Calculated properties

Formula  Space group  Case  observed  Method  Remark  Computed band gap [eV]
Bi1 Hf1 Ti1  No. 62  -  -  HSE06  -  0.00
lithium oxide (Li<sub>2</sub>O)  No. 136  (101) face, 10.0 Å thick layer  bulk Li2O (Fm-3m): band gap 8.0 eV (single crystal)  HSE06  -  4.12
SrRhZn  Pnma  (010) surface, 9.0 Å film  -  HSEsol+SOC  -  0.00
Cu2 Ge1 Hg1 S1 Te3  No. 8  -  -  SCAN+rVV10  -  0.00
Sc4 Se3 Si1  No. 139  -  -  PBEsol  -  0.00
Al2 As1 Ga4 Sb5  No. 5  -  -  r2SCANh  -  1.25
LaGaSe2  Cmcm  (001) surface, 8.4 Å film  -  TASK  doubtful: the gap is so narrow that the bands may be crossed or inverted  0.07
Ag5 Ti2(110)  No. 139  6.1 Å thick layer  -  HSE06  -  0.00
Ag1 Br2 Cs1  -  slab model of the (100) surface, with a thickness of about 10 Å  -  r2SCAN  -  2.78
Al1 As2 In2 Sb1(100)  No. 119  8.6 Å thick layer  -  r2SCAN  -  1.01
Ag2 Ga1 S4 Sr1(100)  No. 121  16.8 Å thick layer  -  r2SCAN  -  0.00
Ti6ZnAs2  P-62m  (10-10) surface, 11.9 Å film  -  SCAN+rVV10  -  0.00
hafnium titanate (HfTiO<sub>4</sub>)  No. 109  -  HfTiO4 (orthorhombic, Pbcn): optical gap 3.42 eV (film, annealed, indirect allowed transition, XPS Hf:Ti 0.38:0.62, optical absorption)  r2SCAN  -  2.77
beta-strontium cyanamide(11-20)  -  7.9 Å thick layer  -  N12-SX  -  3.45
Cu1 Hf1 Pd2(110)  No. 123  7.1 Å thick layer  -  HSE06  -  0.00
scheelite yttrium niobate  -  -  YNbO4 (C2/c): optical gap 4.3 eV (luminescence excitation spectrum)  LAK  -  4.45